According to r2SCAN+rVV10, the reaction O-H* + HfCp2Cl2 → O-Hf(C5H5)Cl2* + CpH (HfCp2Cl2 = dichlorobis(cyclopentadienyl)hafnium) on methylated amorphous SiO2 (a model of SiOCH), with 2.8 Si-CH3 and 1.4 OH per nm² (1.45 nm² cell) (remark: not checked against measurements; one patch of a glass that a learned potential made; the slab may have a lower form) has a ΔE_r for forming the adsorbed products from the non-interacting reactants of -0.79 eV, an E(separated products) − E(separated reactants) of -0.44 eV, an overall energy change from isolated reactants to isolated products (with annealing of the surface) of -0.56 eV and a desorption energy of the gaseous by-product of 0.35 eV.
At the r2SCAN+rVV10//rev-vdW-DF2 level, cyclo[CH(O)CH2CH2CHCHCH2CH2CH]* → cod* + O* on Rh(211) (cod: 1,5-cyclooctadiene) (remark: not checked against measurements; the slab's lower magnetic state isn't used) shows a ΔE of reaction with adsorbates at infinite separation of -0.75 eV.
According to r2SCAN+rVV10, the reaction RuO4 → RuO3* + O* at a full inhibitor layer of CF3COOH (bound by CF3COOH → C2O2F3* + ½ H2; 5.6 per nm²) on clean TiN(100) (1.78 nm² cell) (remark: not checked against measurements; other bonds change too; the inhibitors move aside, over an unknown barrier) has a ΔE_r for forming the adsorbed products from the non-interacting reactants of -0.29 eV.
According to r2SCAN+rVV10, the reaction MeSH → CH3S* + H* (by C-H scission; MeSH = methanethiol) on clean Ru(0001) surface (1.01 nm² cell) (remark: not checked against measurements) has an annealed-surface reaction energy, separated reactants to adsorbed products of -2.11 eV.
According to rev-vdW-DF2, MoF2(ads) → MoF(ads) + F(ads) on Mo(110) at an I precoverage of 6.2 nm⁻² (1.12 nm² cell) (remark: this method puts whole depositions too far uphill) has a ΔE of reaction with adsorbates at infinite separation of -0.14 eV.
According to optB88-vdW//rev-vdW-DF2, the reaction Mo(PF3)2* → Mo(PF3)* + PF3* on Si-terminated hexagonal MoSi2(10-11) (remark: this method puts whole depositions too far uphill) has a ΔE of reaction with adsorbates at infinite separation of 0.48 eV.
According to r2SCAN+rVV10, the reaction [S]* + MoCp2H2 → H* + [S]MoH(C5H5)2* (MoCp2H2 = bis(cyclopentadienyl)dihydridomolybdenum) at a full inhibitor layer of butanethiol (bound by BuSH → C4H9* + S* + ½ H2; 2.7 per nm²) on clean W(110) surface (1.48 nm² cell) (remark: not checked against measurements) has a ΔE_r for forming the adsorbed products from the non-interacting reactants of 0.17 eV and an E(separated products) − E(separated reactants) of 3.13 eV.
At the r2SCAN+rVV10//rev-vdW-DF2 level, the reaction Ni(iPr-amd)* → Ni(CH3CH(CH3)NC(CH2)NCH(CH3)CH3)* + H* on Ni/Si-terminated NiSi(111) (iPr-amd: N,N'-diisopropylacetamidinate) (remark: this method puts whole depositions too far uphill) shows a ΔE of reaction with adsorbates at infinite separation of -0.01 eV.
According to ωB97M-V//r2SCAN+rVV10, the reaction [C5H7O2]* + HfCl4 → Cl* + [C5H7O2]HfCl3* at a full inhibitor layer of acetylacetone (enol) (bound by Hacac + OH* → C5H7O2* + H2O; 2.0 per nm²) on amorphous TiO2 with 4.1 OH per nm² (1.46 nm² cell) (remark: not checked against measurements; one patch of a glass that a learned potential made) has a ΔE_r for forming the adsorbed products from the non-interacting reactants of -1.25 eV.
According to r2SCAN+rVV10//rev-vdW-DF2, the reaction PH2* → PH* + H* on Al-terminated RuAl(100) (remark: not checked against measurements) has a ΔE of reaction with adsorbates at infinite separation of 0.05 eV.
At the rev-vdW-DF2 level, the elementary step SiCl2CH3* → SiClCH3* + Cl* over the silicon-terminated (021) facet of C49-phase TiSi2 (axis convention a < c < b) (remark: not checked against measurements) shows a ΔE of reaction with adsorbates at infinite separation of -0.51 eV.
According to rev-vdW-DF2, the reaction Ta(CH3)3Cl2* → Ta(CH2)(CH3)2Cl2* + H* on N-terminated ε-TaN(10-11) (remark: this method puts whole depositions too far uphill) has a ΔE of reaction with adsorbates at infinite separation of -1.20 eV.
At the optB88-vdW//r2SCAN+rVV10 level, the reaction C4H12NSi* + H2O → C4H13NOSi + H* at a full inhibitor layer of bis(dimethylamino)dimethylsilane (bound by SiMe2(NMe2)2 + H* → SiC4H12N* + C2H7N; 1.7 per nm²) on a-HfO2 with a surface OH coverage of 6.7 per nm² (1.19 nm² cell) (remark: r2SCAN+rVV10 missed its lab check on layers' densities and losses; one patch of a glass that a learned potential made) shows a ΔE_r for forming the adsorbed products from the non-interacting reactants of 0.39 eV, an E(separated products) − E(separated reactants) of 1.13 eV and a desorption energy of the gaseous by-product of 0.74 eV.
At the r2SCAN+rVV10//rev-vdW-DF2 level, the reaction IrCp(CO)2* + O* → Ir(CO)2* + cyclo[CH(O)CHCHCHCH]* on Ir(211) (remark: this method puts whole depositions too far uphill; a pose with a barely broken bond is lower) shows a ΔE of reaction with adsorbates at infinite separation of 0.07 eV.
According to rev-vdW-DF2//r2SCAN+rVV10, the reaction hexyne → C6H10* (in which the surface's Si-N bond parts; hexyne = 3-hexyne) on amorphous Si3N4 with 4.3 NH2 and 4.3 NH per nm² (1.16 nm² cell) (remark: not checked against measurements; its edge-sharing tetrahedra may be unusually reactive; one patch of a glass that a learned potential made; the reference surface relaxed to a lower form; the slab has a lower form; the surface rearranged as it relaxed) has an annealed-surface reaction energy, separated reactants to adsorbed products of -1.69 eV.
According to optB88-vdW//rev-vdW-DF2, the reaction cyclo[CCCCHCHCH]* → CCHCHCHCC* on Si-terminated tetragonal WSi2(112) (remark: not checked against measurements) has a ΔE of reaction with adsorbates at infinite separation of 0.90 eV.
According to rev-vdW-DF2//r2SCAN+rVV10, the etch step (*Si)2(*SiCl)GeCl → the surface without it + GeCl2(g) (GeCl2 leaving, with its neighbour's Cl; Ge in place of the reacting Si atom) on silicon (100)-(2×1) with a single chlorine on each dimer atom (1.18 nm² cell) (remark: not checked against measurements) has a ΔE_r to the separated products at the best site found of 4.28 eV.
At the optB88-vdW//rev-vdW-DF2 level, the reaction CH3CH* → CH3* + CH* on Si-terminated MnP-type RhSi(011) (axes b < a < c) (remark: not checked against measurements) shows a ΔE of reaction with adsorbates at infinite separation of 0.40 eV.
At the optB88-vdW//rev-vdW-DF2 level, the reaction SiH3Cl* → SiH2Cl* + H* on Si-terminated ZrSi2(021) (axes c < a < b) (remark: not checked against measurements) shows a ΔE of reaction with adsorbates at infinite separation of -1.15 eV.
According to r2SCAN+rVV10, the reaction CH3* + H* → CH4(g) (recombinative desorption) at the two atoms of one dimer (Ge-CH3 and Ge-H) on otherwise H-saturated Ge(001)(2×1) (2.56 nm² cell) (remark: not checked against measurements) has a ΔE to the non-interacting products (reaction energy) of 1.05 eV, a surface reaction energy excluding product desorption of 0.89 eV and a desorption energy of the gaseous product of 0.16 eV.